First-principles data

- Mg₄SSe₂Te in Cm: PET-OMAD-S (machine-learned potential) V/N 27 Å^3/atom
- hafnium(IV) silicate in P4̄2₁m, at 2.5 GPa: r2SCAN meta-GGA relative volume change -0.980 %
- Li₈TiO₆ (lithium titanium oxide) in P6₃cm: SCAN calculated E_gap 4.6 eV
- GaAlN2 in Pm: GGA-PBE calculated E_gap 3.1 eV
- MgAgAs-type NiErSb: SCAN (remark: doubtful: the gap is so narrow that the bands may be crossed or inverted) calculated E_gap 0.1 eV
- K2AgSbBr6 in Fm-3m, at 1 GPa: DFT-LDA V/N 31 Å^3/atom
- Y₃ScIn₂N₆ (yttrium scandium indium nitride) in Pmmm: GGA-PBEsol calculated smallest valence-to-conduction band gap at the same k-point 0.381 eV
- V₂Ti₅C₂N₅ in R3m, +3% equibiaxial strain in (0001): GGA-PBE N(E) within ~0.4 eV of E_F 0.485 states/eV per atom, energy difference ΔE with respect to the unstrained lattice 27.65 meV/atom, avg. in-plane stress (+ = tension) 15.23 GPa
- ordered Mg₀.₂₅Zn₀.₇₅O in Amm2, +2% uniaxial deformation along [100], cell otherwise fixed: GGA-PBE electron band mass 0.21 m0
- ordered Cd₀.₅Zn₀.₅Se in P4̄m2: r²SCAN+D3(BJ)-ATM polycrystalline shear modulus in the Voigt-Reuss-Hill approximation 20.82 GPa, polycrystalline Young's modulus (Hill) 55.97 GPa, C11 93.47 GPa, C12 32.55 GPa, C13 51.86 GPa
- GeSi3 in P2/m, -2.4% biaxial strain in the (100) plane, other dimensions held: GGA-PBEsol (remark: doubtful: the gap is so narrow that the bands may be crossed or inverted) calculated E_gap 0.1 eV
- MnFeTi₂O₆ (manganese iron titanium oxide) in R3: HSE06 hybrid DFT magnetic moment 0.1 Bohr magnetons per atom